DFT results

## C₅H₄N₂O₂ [No. 11], at 3 GPa
rVV10 results
lowest optical phonon at the zone centre (negative if imaginary): 54.68 cm⁻¹

## TiSi [No. 65], +1.5% axial strain along [001] at fixed cross-section
MACE-MPA-0 (machine-learned potential) results
lowest optical phonon at the zone centre (negative if imaginary): 137.3 cm⁻¹